Computed values

## reaction [Fe(H2O)6]³⁺ + C3H6NO2⁻ ⇌ [Fe(C3H7NO2)(OH)(H2O)4]²⁺ + H2O in aqueous solution, ligand, in any protonation state: L-alaninate
LC-ωPBE-D3(BJ)/SMD//B3LYP-D4 with no outer waters results
remark: the same calculation in ωB97M-V/SMD missed its lab check; the method's mean absolute error on like measurements is 8.8 log units
log10 of the association constant at 25 °C: 25.1

## the aqueous equilibrium [Zn(H2O)6]²⁺ + C3H6NO2⁻ ⇌ [Zn(C3H6NO2)(H2O)4]⁺ + 2 H2O, ligand, in any protonation state: L-alaninate
r2SCAN-D4/SMD//B3LYP-D4 with 12 explicit outer waters results
remark: the same calculation in ωB97M-V/SMD missed its lab check; the method's mean absolute error on like measurements is 1.9 log units
log10 of the association constant at 25 °C: 7.1

## reaction of [Ru(H2O)6]²⁺ with C6H4N3⁻ in water to give [Ru(C6H4N3)(H2O)5]⁺ and H2O, ligand, in any protonation state: benzotriazole
PBE0-D3(BJ)/SMD//B3LYP-D4 with 12 explicit outer waters results
remark: the same calculation in ωB97M-V/SMD missed its lab check; the method's mean absolute error on like measurements is 2.2 log units; a structure keeps a stray imaginary mode
log10 of the association constant at 25 °C: 15.1

## the aqueous equilibrium [Co(H2O)6]²⁺ + C3H3N2⁻ ⇌ [Co(C3H4N2)(OH)(H2O)4]⁺ + H2O, ligand, in any protonation state: imidazole
r2SCAN-D4/SMD//B3LYP-D4 with no outer waters results
remark: the same calculation in ωB97M-V/SMD missed its lab check; the method's mean absolute error on like measurements is 8.8 log units
log10 of the association constant at 25 °C: 12.4

## complex formation step NH3 + [Cr(NH3)5(H2O)]³⁺ ⇌ [Cr(NH3)6]³⁺ + H2O in aqueous medium
ωB97M-V/SMD//B3LYP-D4 with no outer waters results
remark: this method missed its lab check; the method's mean absolute error on like measurements is 8.1 log units
log10 of the association constant at 25 °C: 4.7
standard Gibbs free energy of reaction at 25 °C: -26.8 kJ mol⁻¹

## reaction of aqueous Cu(C2H3N3)(OH) with C2H2N3⁻ to form Cu(C2H2N3)2⁻ and H2O, ligand, in any protonation state: 1,2,4-triazole
ωB97M-V/SMD//B3LYP-D4 with 12 explicit outer waters plus a DLPNO-CCSD(T) correction found without them results
remark: the same calculation in ωB97M-V/SMD missed its lab check; the method's mean absolute error on like measurements is 2.3 log units
log10 of the association constant at 25 °C: 10.1

## reaction of [Ni(H2O)6]²⁺ with C2H3O2⁻ in water to give [Ni(C2H3O2)(H2O)5]⁺ and H2O, ligand, in any protonation state: acetate
PBE0-D3(BJ)/SMD//B3LYP-D4 with 12 explicit outer waters results
remark: the same calculation in ωB97M-V/SMD missed its lab check; the method's mean absolute error on like measurements is 2.2 log units
log10 of the association constant at 25 °C: 4.1

## displacement of one H2O from aqueous [Ru(H2O)6]³⁺ by S2O3²⁻ to form [Ru(S2O3)(H2O)5]⁺, ligand, in any protonation state: thiosulfate
PBE0-D3(BJ)/SMD//B3LYP-D4 with no outer waters results
remark: the same calculation in ωB97M-V/SMD missed its lab check; the method's mean absolute error on like measurements is 8.8 log units
log10 of the association constant at 25 °C: 32.3